DD-r2SCAN gives a vacancy of Ga next to interstitial H in zinc-blende GaAs in F-43m (net spin 1 μB at charge -1 and 0 μB at charge -2) a double acceptor level (2-/-) above Ev of 0.48 eV and a double acceptor level (2-/-) below Ec of 0.86 eV.
HSE06 on r2SCAN+rVV10 geometries predicts that La,Sc-codoped polar orthorhombic (Pca2_1) ZrO2 with La on 3.12% and Sc on 3.12% of the cation sites and compensating vacancies on 1.56% of the O sites (zero external stress, single Zr30LaScO63 SQS cell, lowest-lying free (unconstrained) switching path found, 32-f.u. cell) has a calculated E_gap (at the transition state) of 5.18 eV.
HSE06 gives H_i near the interface between amorphous Al2O3 and β-Ga2O3(-201) (0.2 Å into the β-Ga2O3 from interface 1, bonded to 1 O at charge +1, bonded to 3 Al at charge -1, Fermi level at the VBM of β-Ga2O3, against H2 molecules) (remark: one site in one model; its depth differs with its charge; not checked against measurements) an E_f (q = +1) of -3.43 eV.
r2SCAN predicts that an O atom (bonded to 2 In and 1 Ga; 2.73 Å from the defect) at interstitial H (charge -1; as a hydroxyl; nearest metals Ga at 2.4 Å, In at 2.7 Å, In at 2.8 Å, Ga at 3.0 Å and Ga at 3.1 Å) in amorphous oxide of In and Ga in the atomic ratio 1:1 (remark: such values missed their lab check; a learned potential made the glass; it may ionize in a larger cell; metals trap two of the electrons, and in HSE06 such forms are almost never as stable as charge +1) has a ¹⁷O quadrupole coupling constant (C_Q) of 5.58 MHz and an asymmetry ηQ of the quadrupole coupling tensor of 0.09.
G0W0@ωB97X-D3(BJ)//ωB97X-D3(BJ) predicts that gaseous Ru(PhEt) (name: (ethylbenzene)ruthenium) (remark: not checked against measurements) has a binding energy of occupied level 25, counted from the highest, with levels of like energy grouped of 24.7 eV and a binding energy of occupied level 26, counted from the highest, with levels of like energy grouped of 26.3 eV.
RPBE//rev-vdW-DF2 predicts that the reaction SiCl4* → SiCl3* + Cl* on Si-terminated PtSi(011) (axes b < a < c) precovered with 17.7 Pt per nm² (1.58 nm² cell) (remark: the saddle is mainly another motion than the bond's breaking) has a transition-state energy referenced to the vapour-phase reactant of 0.69 eV.
HSE06 on r2SCAN geometries predicts that an O atom (bonded to 3 In and 1 Ga; 2.72 Å from the defect) at interstitial H (charge -1; as a hydroxyl; nearest metals Ga at 2.3 Å, Ga at 2.5 Å, In at 2.6 Å, In at 3.1 Å and In at 3.2 Å) in In-Ga-Zn oxide (amorphous, 3:2:1 metal atomic ratio) (remark: such values missed their lab check; a learned potential made the glass; metals trap two of the electrons, and in HSE06 such forms are almost never as stable as charge +1; includes a lasting rearrangement of the glass) has a ¹⁷O quadrupole coupling constant (C_Q) of 2.61 MHz.
PBEsol predicts that a random distribution of Ag on the Al sublattice of CuAl2 in I4/mcm (11.9 defects per 100 lattice sites, i.e. 18% of the Al sublattice) has a r.m.s. atomic displacement √⟨u²⟩ relative to the lattice sites of 0.11 Å and a greatest principal strain in any simulation cell with respect to the perfect crystal of equal volume, uncertain by ≤2 points of 2.5 %.
PBEsol ΔSCF on r2SCAN+rVV10 geometries gives a Si atom (in ClHSi; bonded to H and Cl, and to 3 Co of the surface) of reacted SiH3Cl (split into ClH2Si (on Co) and H (on Co)) on adsorbate-free Co (0001) facet (coverage 1.19 × 10¹⁴ cm⁻²) (remark: its lab check passed, but had no case like this; other products may be lower) a Si 2p3/2 binding energy (referenced to the Fermi level, calibrated to one measured line) of 100.35 eV.
DD-PBE0 on HSE06 geometries gives Mn replacing Hf in ordered Hf0.5Zr0.5O2 in Pc (polar orthorhombic phase, Hf and Zr in alternate (001) planes, charge -2, spin 5/2, about C1 symmetry, nucleus: Zr with 7 O at 2.06 to 2.26 Å, 3.43 Å from the atom with the most spin) (remark: hardly checked against measurements for such a metal; the isotropic part is numerically unsure by about 3 MHz; the isotropic part lacks core polarization) an isotropic component of the ⁹¹Zr hyperfine tensor of -0.30 MHz.
HSE06 on r2SCAN geometries predicts that TiO2 in P42/mnm (rutile type, tensile loading in the [110] direction, transverse and shear stresses relaxed) (remark: the same calculation in r2SCAN missed its lab check; in r2SCAN an instability sets in before the peak) has an estimated ideal tensile strength σ_ideal at the r2SCAN peak-stress strain of 29.7 GPa.
LAK on r2SCAN geometries predicts that an O atom (bonded to 2 Ga and 2 Zn; to 1 Ga and 2 Zn without the defect; 2.87 Å from the defect) at an O vacancy with one H 2.9 Å away (charge -1; as H on metal; the missing O was bonded to 2 In and 2 Ga; the metals nearest to the vacant site are Zn at 0.9 Å, In at 2.2 Å, In at 2.4 Å, Ga at 2.6 Å and Zn at 3.4 Å) in In-Ga-Zn oxide (amorphous, 2:3:1 metal atomic ratio) (remark: such values missed their lab check; a learned potential made the glass; metals trap two of the electrons, and in HSE06 such forms are almost never as stable as charge +1) has a ¹⁷O quadrupole coupling constant (C_Q) of -3.43 MHz.
transition-state theory on RPBE//r2SCAN+rVV10 predicts that the etch step NF3(g) → F (on 1 Ga) + NF2 (on 1 P) (NF3 breaking its N-F bond) on bare GaP(110) surface (periodic surface cell, 1.25 nm² in area) (remark: not checked against measurements) has a log10(rate/s⁻¹) per free site, from the gas at 1 Torr and 25 °C of -5.9, a log10(rate/s⁻¹) per free site, from the gas at 1 Torr and 250 °C of -2.3 and a log10(rate/s⁻¹) per free site, from the gas at 1 Torr and 600 °C of -0.2.
PBEsol on HSE06 geometries predicts that Pt replacing Ga in wurtzite GaN (charge +1, spin 1, about Cs symmetry, nucleus: N with 3 Ga at 1.94 to 1.99 Å and 1 Pt at 2.03 Å, 2.03 Å from the atom with the most spin, mean of 2 alike) (remark: the ground state is unsure) has an isotropic hyperfine parameter A_iso of ¹⁴N of 7.99 MHz, a ¹⁴N anisotropic hyperfine constant b (A∥ = a + 2b) of 3.83 MHz, a ¹⁴N quadrupole coupling constant e²qQ/h of 1.77 MHz and a spin-up minus spin-down electron count in the atom's Voronoi cell of 0.229 electrons.
r2SCAN predicts that Pd on V's site in V2N in P-31m (rich limits set by the pure elements or spontaneous vacancies, ignoring other compounds) (remark: not checked against measurements) has a solution energy of Pd under V-rich conditions, relative to bulk Pd of 3.02 eV and a solution energy of Pd under N-rich conditions, relative to bulk Pd of 1.37 eV.
r2SCAN+rVV10 gives the etch step CH3F(g) → CH3 (on 1 Ge) + F (on 1 Si) (CH3F breaking its C-F bond) on clean Si0.5Ge0.5(100) p(2×2) with asymmetric dimers (simulation box with 1.22 nm² in-plane area) (remark: not checked against measurements; one random arrangement of the alloy) an adsorption energy E_ads before reaction (negative = exothermic) of -0.45 eV and a ΔE (separated reactants → product) of -3.20 eV.
TASK gives a V_O–F complex near the Si(001)/Si4O5N2 interface (1.5 Å from interface 1 on the amorphous Si4O5N2 side) (remark: one site in one model; shallow levels aren't counted; the passivant doesn't stay bonded at the defect) a ground-state charge state in the p-type limit (EF at the Si VBM) of 1 e and a q(EF = EC), Si of -1 e.
r2SCAN+rVV10 on rev-vdW-DF2 geometries predicts that an ordered monolayer of the thiol C10H5F17S (R-SH → RS* + ½ H2, R = 1H,1H,2H,2H-perfluorodecyl) on bare TiC(100) (2.68 molecules per nm², 1 per cell) (remark: this kind of calculation missed its lab check; such changes were mostly too negative) has a coating-induced work function change of -0.21 eV.
r2SCAN predicts that Zr replacing Nb in NbSi2 in P6222 has a QTAIM atomic charge q(Zr) of 1.33 e, a magnetic moment on the Zr atom of 0 μ_B, a relaxation volume ΔV_rel of 5.4 Å³, a nearest Zr–Si separation of 2.65 Å and a nearest Zr–Nb separation of 3.25 Å.
HSE06 ΔSCF on r2SCAN+rVV10 geometries gives a surface Hf atom (bonded to 6 O, and to N of the adsorbate; 1.8 Å below the adsorbate-free surface's top heavy atom; one of 2 alike) beside the adsorbed product of the step O-Hf(C5H5)(NMe2)2* + O → O-Hf(C5H5)(NMe2)(NMeCH2)* + OH (earlier: HfCp(NMe2)3 binds at O-H and loses NMe2 as HNMe2) on hydroxylated (-111) face of monoclinic-phase HfO2 bearing 2.3 terminal and 2.3 bridging OH groups per square nanometer (coverage 0.76 × 10¹⁴ cm⁻²) (remark: its lab check passed, but had no case like this; its calibration, in a metal, may not carry over; the product may have lower forms; less sure for a transition metal in a compound) a binding energy Eb of the hafnium 4f7/2 level with respect to the vacuum level of the surface without adsorbates (calibrated to one measured line) of 21.28 eV.
r2SCAN+rVV10 predicts that a short-circuited Ru(0001)/HfO2(111)/Ru(0001) capacitor with a polar Pca2_1 film (8 cation layers thick, hcp Ru strained to match the film, abrupt interfaces, single domain, polarization relative to cubic fluorite) (remark: not checked against measurements) has an out-of-plane zero-field polarization of the structure at the film center, relative to cubic fluorite of 33.9 μC/cm2, an electric displacement field at the center of the film of 34.4 μC/cm2, a through-thickness strain in the middle of the film relative to bulk strained to the same in-plane lattice of 0.0 % and a mean bulk cation–anion polar displacement along the out-of-plane direction of 0.17 Å.
HSE06 predicts that F on O's site next to Ge on Zr's site in monoclinic ZrO2 in P21/c (in its lowest form at each charge) (remark: not checked against measurements) has a ΔE^f (q = +1, EF = Ev, hydrostatic, ΔV/V0 = -1.5%) of -24 meV, a ΔE^f (q = +1, EF = Ev, hydrostatic, ΔV/V0 = +1.5%) of 0 meV, a change in defect formation energy at -2% biaxial strain in the (001) plane for charge state +1, with the Fermi level at the VBM of -424 meV, a change in defect formation energy at +2% biaxial strain in the (001) plane for charge state +1, with the Fermi level at the VBM of 180 meV, a formation energy change ΔE_form at the VBM for defect charge +1 (uniaxial stress ∥ [100], -1% strain) of -47 meV and a formation energy change ΔE_form at the VBM for defect charge +1 (uniaxial stress ∥ [100], +1% strain) of 45 meV.
DD-PBE0 on HSE06 geometries gives antisite Si on the C sublattice adjacent to antisite Si on the C sublattice in 4H-SiC (4H polytype, charge +1, spin 1/2, on the hexagonal site of C and the hexagonal site of C, about Cs symmetry, nucleus: Si with 4 C at 1.85 to 1.90 Å, 3.72 Å from the atom with the most spin, mean of 2 alike) a spin-up minus spin-down electron count in the atom's Voronoi cell of 0.005 electrons.
PBEsol on HSE06 geometries gives a Hg substitutional in diamond-cubic Ge in Fd-3m (at the measured lattice, charge 0, spin 1, about C3v symmetry, nucleus: Ge with 3 Ge at 2.42 to 2.44 Å and 1 Hg at 2.57 Å, 2.57 Å from the atom with the most spin, mean of 3 alike) (remark: the ground state is unsure; probably depends on the cell's size; sensitive to the k-mesh; the isotropic part lacks core polarization) an isotropic ⁷³Ge hyperfine constant of -8.42 MHz and a ⁷³Ge dipolar hyperfine constant T (A∥ = a_iso + 2T) of -3.11 MHz.